First-principles data

Crystal & Space group & System & Functional & Remark & Result & experiment \\
\hline
Sc2Y2O & P4/mmm, no. 123 & 4 GPa & r2SCAN & - & atomic volume 20.8 Å3/atom & - \\
RhSr2H5 & I4mm, no. 107 & - & PBEsol & - & c33 92.30 GPa; c44 26.18 GPa; VRH Poisson's ratio 0.232; longitudinal wave velocity of the polycrystalline aggregate 4.352 km/s; isotropic aggregate VS 2.572 km/s; Debye temperature (elastic) 357.4 K & - \\
B2 AlPt & Pm-3m, no. 221 & - & PET-OMat-S (machine-learned potential) & - & atomic volume 14.8 Å3/atom & - \\
Pb2Sn3Si3 & P3m1, no. 156 & 4 GPa & PBEsol & - & atomic volume 28.0 Å3/atom & - \\
PtCo2 & Cmcm, no. 63 & under uniaxial strain of -3.6% in the [100] direction & PBEsol & - & longest Co bond length in the first coordination shell 2.659 angstrom; average transverse strain 1.318 % & - \\
Mg2Ag3F7 & I4/mmm, no. 139 & 16 GPa & MS2 & - & calculated Eg^dir 2.009 eV & - \\
pyrochlore Sn2Lu2O7 & - & 4 GPa & PBEsol & - & calculated Eg^dir 2.803 eV & - \\
C4H6AuF6N2P & Pa-3, no. 205 & under uniaxial strain of -1% in the [110] direction & HSE06+D3(BJ) & - & calculated band gap 5.85 eV & - \\
C15 W2Hf & Fd-3m, no. 227 & - & SCAN & - & D(E) averaged from about 0.2 eV below to about 0.2 eV above EF 0.405 states/eV per atom & - \\
Ag8CuSb3 & P3m1 & - & r2SCAN & - & D_calc 9.025 g/cm3; average nearest-neighbour interatomic distance 2.849 angstrom; cell length a 3.101 angstrom; lattice constant c 28.54 angstrom; average Sb-site bond length (first coordination sphere) 3.087 angstrom & - \\
CuNaC2 & P4/mmm, no. 123 & - & SevenNet-0 (machine-learned potential) & - & E_form 0.27 eV per atom & - \\
Al4PtCoRh2 & R-3m, no. 166 & - & LDA & doubtful: it includes the strain energy of another functional's geometry & E_form -0.93 eV per atom & - \\
SiSSe & P21/c, no. 14 & - & rev-vdW-DF2 & - & median optical transition energy E_med 5.921 eV & - \\
Sr2Mn4PbSi3 & Amm2 & on the lattice of Sr2Mn4Si3Ge & HSEsol & - & calculated band gap 0.00 eV & - \\
SnNa2Cl4I2 & I4/mmm, no. 139 & - & HSE06 & - & calculated band gap 2.78 eV & - \\
Pt4TaLa2Si3 & P-4m2, no. 115 & in the Ca2TaPt4Si3 lattice & HSE06 & - & calculated band gap 0.00 eV & - \\
cubic perovskite RuBaO3 & Pm-3m, no. 221 & - & PBEsol & doubtful & E_form -1.83 eV per atom & - \\
CS2 & Pbcn, no. 60 & - & HSE06+D3 & - & atomic volume 30.3 Å3/atom & - \\
Ge4SiC5 & R3m & at 2 GPa & GFN1-xTB (tight binding) & - & D(E) averaged from about 0.2 eV below to about 0.2 eV above EF 0.169 states/eV per atom & - \\
PdHf5 & Cmmm, no. 65 & under uniaxial strain of +0.5% in the [100] direction & r2SCAN & - & longest Pd bond length in the first coordination shell 2.972 angstrom; average transverse strain -0.148 % & - \\
CdCs2F4 & I4/mmm, no. 139 & in the Cs2MnF4 lattice & MACE-MPA-0 (machine-learned potential) & - & c44 9.78 GPa; VRH Poisson's ratio 0.332; longitudinal wave velocity of the polycrystalline aggregate 3.509 km/s; isotropic aggregate VS 1.761 km/s; Debye temperature (elastic) 213.0 K & - \\
Bi2CuK5 & R-3m, no. 166 & - & HSE06 & - & cell length a 6.059 angstrom; lattice constant c 28.85 angstrom; D_calc 3.676 g/cm3; average nearest-neighbour interatomic distance 3.242 angstrom & - \\
GaHg2NaS4 & I-42m, no. 121 & (001) in-plane biaxial strain of +1.5% & r2SCAN & - & CBM effective mass 0.14 m_e & - \\
NiHf3P & Cmcm, no. 63 & - & PBEsol & - & lowest zone-center optical phonon frequency (negative if imaginary) 61.55 cm^-1 & - \\
C3H9ClSn & P21/m, no. 11 & 2 GPa & TM & doubtful & hole conductivity effective mass (directional harmonic mean) 2.441 m_e & - \\
Sn4Ir3 & C2/m, no. 12 & under uniaxial strain of -2.4% in the [100] direction & PBEsol & - & D(E) averaged from about 0.2 eV below to about 0.2 eV above EF 0.548 states/eV per atom; E_strain 5.061 meV atom⁻¹; uniaxial stress (+ tensile, − compressive) -3.398 GPa & - \\
C30H18 & P21/c, no. 14 & 4 GPa & HSE06+D3 & - & CBM effective mass 1.45 m_e & - \\
C2H4S2 & Pna21, no. 33 & +2.25% shear, axes [010] and [100] & HSE06+D3 & - & average nearest-neighbour interatomic distance 1.274 angstrom; distance from carbon to the closest atom in its first coordination shell 1.088 angstrom; longest C bond length in the first coordination shell 1.715 angstrom & - \\
In2Te5(II) & C2/c & - & LDA & doubtful: it includes the strain energy of another functional's geometry & E_form -0.16 eV per atom & In2Te5 (phase not stated): formation enthalpy = -175.3 kJ/mol (298.15 K) \\
Rb4NaInLi2Te4 & I-42m & - & WC & - & hole conductivity effective mass (directional harmonic mean) 0.671 m_e & - \\
Hf2Co3Ga & R-3m & - & r2SCAN & - & atomic volume 13.8 Å3/atom & - \\
chlorothiazide form I (C7H6ClN3O4S2) & - & +1.5% (001) biaxial strain, out-of-plane dimension fixed & HSE06+D3 & - & calculated Eg^dir 4.639 eV; hole conductivity effective mass (directional harmonic mean) 5.983 m_e & - \\